Calculated properties

C10H14B2Cl4N2O4Pd (P-1) by r2SCAN+rVV10 → mean Bader charge (N) -1.37 e, mean Bader charge (H) 0.33 e, mean Bader charge (Pd) 0.65 e, mean Bader charge (B) 2.31 e, mean Bader charge (C) 0.07 e, mean Bader charge (O) -1.42 e